Calculated properties

Si2H6 adsorbed on Si-terminated tetragonal MoSi2(112) precovered with 4.0 PF3 per nm², 1.24 nm² cell / RPBE//rev-vdW-DF2 (remark: the same calculation in rev-vdW-DF2 missed its lab check on clean surfaces; the surface itself rearranges; the layer rearranges into a lower form than its reference; an adsorbed state may be short-lived; the layer has a lower arrangement that the search missed; the search may have missed a lower arrangement of the layer) / energy of adsorption (negative = exothermic): 0.24 eV / change in E_ads with respect to the pristine surface (positive = less strongly bound): 0.03 eV
C2H4 on the (100) surface of rhodium / rev-vdW-DF2 (remark: this method missed its lab check) / energy of adsorption (negative = exothermic): -1.43 eV / ΔE_form (ref. CH4(g) and H2(g)): 0.92 eV
N2H4* on p-cymene-precovered Ru(10-15) (0.6 cymene/nm²), 1.69 nm² cell, cymene: p-cymene / rev-vdW-DF2 (remark: this method missed its lab check on clean surfaces; the search may have missed a lower arrangement of the layer) / energy of adsorption (negative = exothermic): -1.92 eV
BCl3 on the clean zb-ZnS(110) surface, coverage 0.82 × 10¹⁴ cm⁻², molecular state / HSE06-D3//r²SCAN+rVV10 (remark: the same calculation in r2SCAN+rVV10 missed its lab check) / adsorption energy, defined as E(adsorbate/surface) − E(surface) − E(free adsorbate): -1.10 eV
AlCl3* on Al-terminated Al3Ta(110) precovered by CH3O* at 8.6 nm⁻², supercell area of 1.4 nm² / RPBE//rev-vdW-DF2 (remark: the same calculation in rev-vdW-DF2 missed its lab check on clean surfaces; the surface itself rearranges; the layer rearranges into a lower form than its reference; it may split as it lands) / energy of adsorption (negative = exothermic): 0.14 eV
MoOI3 on Si-terminated Mo5Si3(110) / r²SCAN+rVV10//rev-vdW-DF2 (remark: the same calculation in rev-vdW-DF2 missed its lab check) / energy of adsorption (negative = exothermic): -4.28 eV / formation energy referenced to solid Mo and gas-phase HI, H2O and H2: -5.10 eV
Sc(Me-amd)3 adsorbed on Al/Sc-terminated Al3Sc(111) precovered with 10.3 Sc per nm², 2.03 nm² cell, Me-amd: N,N'-dimethylacetamidinate / rev-vdW-DF2 (remark: this method missed its lab check on clean surfaces; the surface itself rearranges) / energy of adsorption (negative = exothermic): -7.06 eV / change in E_ads with respect to the pristine surface (positive = less strongly bound): -4.45 eV
ZnEt2 adsorbed on fluorinated anatase TiO2(001), with 4.7 terminal F per nm², coverage 0.78 × 10¹⁴ cm⁻², molecular state / r²SCAN+rVV10 (remark: not checked against measurements; the real surface's reconstruction is left out) / adsorption energy, defined as E(adsorbate/surface) − E(surface) − E(free adsorbate): -0.86 eV